Calculations on Cu2CdSiSeS3 [Cm] with the RPA on the bulk modulus (on r²SCAN's orbitals) yield a B0 (RPA) of 82 GPa.
Calculations on LiSc3Ga2H4 [#123] with the RPA on the bulk modulus (on r²SCAN's orbitals) yield a B0 (RPA) of 81 GPa.